r2SCAN + Boltzmann transport with a constant mean free path predicts that Ge4Ni4Sc3 (space group Immm) (relaxed using the r2SCAN functional, a the shortest axis and c the longest) (remark: this method missed its lab check; the bands' parts of the mean Hall coefficient nearly cancel, so unequal scattering could change even its sign) has an ordinary weak-field Hall coefficient at 295 K (negative if electron-like) (field along a) of 1.18 ×10⁻¹⁰ m³/C, an ordinary weak-field Hall coefficient at 295 K (negative if electron-like) (field along b) of 1.74 ×10⁻¹⁰ m³/C, an ordinary weak-field Hall coefficient at 295 K (negative if electron-like) (field along c) of 0.202 ×10⁻¹⁰ m³/C and an ordinary weak-field Hall coefficient at 295 K (negative if electron-like) (averaged over directions) of 1.04 ×10⁻¹⁰ m³/C. PBEsol + Boltzmann transport with a constant relaxation time predicts that LaPdSn2 (space group Cmcm) (r2SCAN-optimized geometry with lattice parameters a < c < b) (remark: the same calculation in r2SCAN missed its lab check on Hall coefficients for a constant mean free path; a component's sign depends on the scattering that is assumed; so anisotropic that a polycrystal's value can lie far from the mean) has an ordinary weak-field Hall coefficient at 295 K (negative if electron-like) (field along a) of 7.61 ×10⁻¹⁰ m³/C, an ordinary weak-field Hall coefficient at 295 K (negative if electron-like) (field along b) of 1.30 ×10⁻¹⁰ m³/C, an ordinary weak-field Hall coefficient at 295 K (negative if electron-like) (field along c) of 1.92 ×10⁻¹⁰ m³/C and an ordinary weak-field Hall coefficient at 295 K (negative if electron-like) (averaged over directions) of 3.61 ×10⁻¹⁰ m³/C. LAK + Boltzmann transport with a constant mean free path predicts that LaPt2Si2 (space group P4/nmm) (at the r2SCAN equilibrium geometry) (remark: the same calculation in r2SCAN missed its lab check; the mean Hall coefficient's sign depends on the scattering that is assumed; so anisotropic that a polycrystal's value can lie far from the mean) has an ordinary weak-field Hall coefficient at 295 K (negative if electron-like) (field along a) of -1.84 ×10⁻¹⁰ m³/C, an ordinary weak-field Hall coefficient at 295 K (negative if electron-like) (field along c) of 0.752 ×10⁻¹⁰ m³/C and an ordinary weak-field Hall coefficient at 295 K (negative if electron-like) (averaged over directions) of -0.974 ×10⁻¹⁰ m³/C. r2SCAN + Boltzmann transport with a constant relaxation time predicts that ZrPtAl (space group P-62c) (r2SCAN structure) (remark: this method missed its lab check on Hall coefficients for a constant mean free path; so anisotropic that a polycrystal's value can lie far from the mean) has an ordinary weak-field Hall coefficient at 295 K (negative if electron-like) (field along a) of 0.247 ×10⁻¹⁰ m³/C, an ordinary weak-field Hall coefficient at 295 K (negative if electron-like) (field along c) of 21.8 ×10⁻¹⁰ m³/C and an ordinary weak-field Hall coefficient at 295 K (negative if electron-like) (averaged over directions) of 7.44 ×10⁻¹⁰ m³/C. r2SCAN + SOC + Boltzmann transport with a constant relaxation time gives NbS (space group P-6m2) (at the r2SCAN equilibrium geometry) (remark: the same calculation in r2SCAN missed its lab check on Hall coefficients for a constant mean free path) an ordinary weak-field Hall coefficient at 295 K (negative if electron-like) (field along a) of -0.781 ×10⁻¹⁰ m³/C, an ordinary weak-field Hall coefficient at 295 K (negative if electron-like) (field along c) of -2.06 ×10⁻¹⁰ m³/C and an ordinary weak-field Hall coefficient at 295 K (negative if electron-like) (averaged over directions) of -1.21 ×10⁻¹⁰ m³/C. HSE06 + Boltzmann transport with a constant relaxation time predicts that LuCoGa5 (space group P4/mmm) (r2SCAN structure) (remark: the same calculation in r2SCAN missed its lab check on Hall coefficients for a constant mean free path; the mean Hall coefficient's sign depends on the scattering that is assumed) has an ordinary weak-field Hall coefficient at 295 K (negative if electron-like) (field along a) of 1.21 ×10⁻¹⁰ m³/C, an ordinary weak-field Hall coefficient at 295 K (negative if electron-like) (field along c) of -2.78 ×10⁻¹⁰ m³/C and an ordinary weak-field Hall coefficient at 295 K (negative if electron-like) (averaged over directions) of -0.123 ×10⁻¹⁰ m³/C. r2SCAN + SOC + Boltzmann transport with a constant relaxation time predicts that Ga3Ni5Sn2 (space group Cmcm) (r2SCAN-optimized geometry with lattice parameters a < c < b) (remark: the same calculation in r2SCAN missed its lab check on Hall coefficients for a constant mean free path; so anisotropic that a polycrystal's value can lie far from the mean) has an ordinary weak-field Hall coefficient at 295 K (negative if electron-like) (field along a) of 2.47 ×10⁻¹⁰ m³/C, an ordinary weak-field Hall coefficient at 295 K (negative if electron-like) (field along b) of 0.688 ×10⁻¹⁰ m³/C, an ordinary weak-field Hall coefficient at 295 K (negative if electron-like) (field along c) of 1.25 ×10⁻¹⁰ m³/C and an ordinary weak-field Hall coefficient at 295 K (negative if electron-like) (averaged over directions) of 1.47 ×10⁻¹⁰ m³/C. HSE06 + Boltzmann transport with a constant relaxation time gives HgK (space group P-1) (relaxed using the r2SCAN functional, a the shortest axis and c the longest) (remark: the same calculation in r2SCAN missed its lab check on Hall coefficients for a constant mean free path; a component's sign depends on the scattering that is assumed; so anisotropic that a polycrystal's value can lie far from the mean) an ordinary weak-field Hall coefficient at 295 K (negative if electron-like) (averaged over directions) of -10.1 ×10⁻¹⁰ m³/C. PBEsol + Boltzmann transport with a constant relaxation time predicts that Lu7Te (space group Cmcm) (relaxed using the r2SCAN functional, a the shortest axis and c the longest) (remark: the same calculation in r2SCAN missed its lab check on Hall coefficients for a constant mean free path; a lower, magnetic state may exist; so anisotropic that a polycrystal's value can lie far from the mean) has an ordinary weak-field Hall coefficient at 295 K (negative if electron-like) (field along a) of -27.2 ×10⁻¹⁰ m³/C, an ordinary weak-field Hall coefficient at 295 K (negative if electron-like) (field along b) of -0.126 ×10⁻¹⁰ m³/C, an ordinary weak-field Hall coefficient at 295 K (negative if electron-like) (field along c) of -5.02 ×10⁻¹⁰ m³/C and an ordinary weak-field Hall coefficient at 295 K (negative if electron-like) (averaged over directions) of -10.8 ×10⁻¹⁰ m³/C. r2SCAN + Boltzmann transport with a constant mean free path predicts that IrSb (space group P63/mmc) (at the r2SCAN equilibrium geometry) (remark: this method missed its lab check; the lattice has imaginary phonons at 295 K in one or more functionals; a component's sign depends on the scattering that is assumed; the bands' parts of the mean Hall coefficient nearly cancel, so unequal scattering could change even its sign) has an ordinary weak-field Hall coefficient at 295 K (negative if electron-like) (field along a) of -0.366 ×10⁻¹⁰ m³/C, an ordinary weak-field Hall coefficient at 295 K (negative if electron-like) (field along c) of 0.996 ×10⁻¹⁰ m³/C and an ordinary weak-field Hall coefficient at 295 K (negative if electron-like) (averaged over directions) of 0.088 ×10⁻¹⁰ m³/C. HSE06 + Boltzmann transport with a constant relaxation time predicts that HfMoP (space group P-62m) (at the r2SCAN equilibrium geometry) (remark: the same calculation in r2SCAN missed its lab check on Hall coefficients for a constant mean free path; the mean Hall coefficient's sign depends on the scattering that is assumed; so anisotropic that a polycrystal's value can lie far from the mean) has an ordinary weak-field Hall coefficient at 295 K (negative if electron-like) (field along a) of 2.85 ×10⁻¹⁰ m³/C, an ordinary weak-field Hall coefficient at 295 K (negative if electron-like) (field along c) of -11.0 ×10⁻¹⁰ m³/C and an ordinary weak-field Hall coefficient at 295 K (negative if electron-like) (averaged over directions) of -1.76 ×10⁻¹⁰ m³/C. LAK + Boltzmann transport with a constant relaxation time gives Ca2Pd2Ag (space group Immm) (r2SCAN structure, axes a < b < c) (remark: the same calculation in r2SCAN missed its lab check on Hall coefficients for a constant mean free path) an ordinary weak-field Hall coefficient at 295 K (negative if electron-like) (field along a) of -2.36 ×10⁻¹⁰ m³/C, an ordinary weak-field Hall coefficient at 295 K (negative if electron-like) (field along b) of -4.03 ×10⁻¹⁰ m³/C, an ordinary weak-field Hall coefficient at 295 K (negative if electron-like) (field along c) of -1.19 ×10⁻¹⁰ m³/C and an ordinary weak-field Hall coefficient at 295 K (negative if electron-like) (averaged over directions) of -2.53 ×10⁻¹⁰ m³/C. r2SCAN + Boltzmann transport with a constant mean free path gives Ir7La2 (space group R-3m) (at the r2SCAN equilibrium geometry) (remark: this method missed its lab check) an ordinary weak-field Hall coefficient at 295 K (negative if electron-like) (field along a) of 1.92 ×10⁻¹⁰ m³/C, an ordinary weak-field Hall coefficient at 295 K (negative if electron-like) (field along c) of 2.70 ×10⁻¹⁰ m³/C and an ordinary weak-field Hall coefficient at 295 K (negative if electron-like) (averaged over directions) of 2.18 ×10⁻¹⁰ m³/C. r2SCAN + Boltzmann transport with a constant mean free path gives AgSb3Zr5 (space group P63/mcm) (at the r2SCAN equilibrium geometry) (remark: this method missed its lab check; so anisotropic that a polycrystal's value can lie far from the mean) an ordinary weak-field Hall coefficient at 295 K (negative if electron-like) (field along a) of -1.93 ×10⁻¹⁰ m³/C, an ordinary weak-field Hall coefficient at 295 K (negative if electron-like) (field along c) of -28.2 ×10⁻¹⁰ m³/C and an ordinary weak-field Hall coefficient at 295 K (negative if electron-like) (averaged over directions) of -10.7 ×10⁻¹⁰ m³/C. LAK + Boltzmann transport with a constant mean free path predicts that CeCo4B4-type B4Rh4Y (at the r2SCAN equilibrium geometry) (remark: the same calculation in r2SCAN missed its lab check) has an ordinary weak-field Hall coefficient at 295 K (negative if electron-like) (field along a) of -0.696 ×10⁻¹⁰ m³/C, an ordinary weak-field Hall coefficient at 295 K (negative if electron-like) (field along c) of -3.41 ×10⁻¹⁰ m³/C and an ordinary weak-field Hall coefficient at 295 K (negative if electron-like) (averaged over directions) of -1.60 ×10⁻¹⁰ m³/C. r2SCAN + Boltzmann transport with electron-phonon scattering predicts that Ge2Sc (space group Cmcm) (unit cell chosen so that c < a < b) (remark: this method missed its lab check on Hall coefficients for a constant mean free path; so anisotropic that a polycrystal's value can lie far from the mean) has an ordinary weak-field Hall coefficient at 295 K (negative if electron-like) (field along a) of 0.321 ×10⁻¹⁰ m³/C, an ordinary weak-field Hall coefficient at 295 K (negative if electron-like) (field along b) of -0.039 ×10⁻¹⁰ m³/C, an ordinary weak-field Hall coefficient at 295 K (negative if electron-like) (field along c) of 1.71 ×10⁻¹⁰ m³/C, an ordinary weak-field Hall coefficient at 295 K (negative if electron-like) (averaged over directions) of 0.664 ×10⁻¹⁰ m³/C and a phonon-limited Hall mobility at 295 K (from the means over directions) of 3.5 cm²/(V s). r2SCAN + Boltzmann transport with a constant mean free path predicts that Laves phase Bi2K (at the r2SCAN equilibrium geometry) (remark: this method missed its lab check; without dispersion, so weakly bound layers or chains may lie too far apart; the bands' parts of the mean Hall coefficient nearly cancel, so unequal scattering could change even its sign) has an ordinary weak-field Hall coefficient at 295 K (negative if electron-like) of -0.605 ×10⁻¹⁰ m³/C. PBEsol + Boltzmann transport with a constant mean free path predicts that L12 Ga3Sc (at the r2SCAN equilibrium geometry) (remark: the same calculation in r2SCAN missed its lab check) has an ordinary weak-field Hall coefficient at 295 K (negative if electron-like) of -1.27 ×10⁻¹⁰ m³/C. r2SCAN + SOC + Boltzmann transport with a constant relaxation time gives Cu2Ge2Sr (space group I4/mmm) (at the r2SCAN equilibrium geometry) (remark: the same calculation in r2SCAN missed its lab check on Hall coefficients for a constant mean free path) an ordinary weak-field Hall coefficient at 295 K (negative if electron-like) (field along a) of 1.47 ×10⁻¹⁰ m³/C, an ordinary weak-field Hall coefficient at 295 K (negative if electron-like) (field along c) of -0.286 ×10⁻¹⁰ m³/C and an ordinary weak-field Hall coefficient at 295 K (negative if electron-like) (averaged over directions) of 0.884 ×10⁻¹⁰ m³/C. HSE06 + Boltzmann transport with a constant mean free path gives As2Rh2Sr (space group I4/mmm) (at the r2SCAN equilibrium geometry) (remark: the same calculation in r2SCAN missed its lab check; the mean Hall coefficient's sign depends on the scattering that is assumed) an ordinary weak-field Hall coefficient at 295 K (negative if electron-like) (field along a) of 1.73 ×10⁻¹⁰ m³/C, an ordinary weak-field Hall coefficient at 295 K (negative if electron-like) (field along c) of -1.11 ×10⁻¹⁰ m³/C and an ordinary weak-field Hall coefficient at 295 K (negative if electron-like) (averaged over directions) of 0.784 ×10⁻¹⁰ m³/C. LAK + Boltzmann transport with a constant mean free path predicts that BaP4Pd2 (space group I4/mmm) (at the r2SCAN equilibrium geometry) (remark: the same calculation in r2SCAN missed its lab check) has an ordinary weak-field Hall coefficient at 295 K (negative if electron-like) (field along a) of 14.2 ×10⁻¹⁰ m³/C, an ordinary weak-field Hall coefficient at 295 K (negative if electron-like) (field along c) of 24.7 ×10⁻¹⁰ m³/C and an ordinary weak-field Hall coefficient at 295 K (negative if electron-like) (averaged over directions) of 17.7 ×10⁻¹⁰ m³/C. r2SCAN + Boltzmann transport with a constant mean free path predicts that B6La (space group Pm-3m) (at the r2SCAN equilibrium geometry) (remark: this method missed its lab check) has an ordinary weak-field Hall coefficient at 295 K (negative if electron-like) of -1.46 ×10⁻¹⁰ m³/C. HSE06 + Boltzmann transport with a constant mean free path predicts that Bi2Pd5 (space group C2/m) (r2SCAN-relaxed structure, b < c < a) (remark: the same calculation in r2SCAN missed its lab check) has an ordinary weak-field Hall coefficient at 295 K (negative if electron-like) (averaged over directions) of 0.506 ×10⁻¹⁰ m³/C. HSE06 + Boltzmann transport with a constant mean free path gives Li2RhGa (space group F-43m) (r2SCAN structure) (remark: the same calculation in r2SCAN missed its lab check; the mean Hall coefficient's sign depends on the scattering that is assumed) an ordinary weak-field Hall coefficient at 295 K (negative if electron-like) of -0.255 ×10⁻¹⁰ m³/C.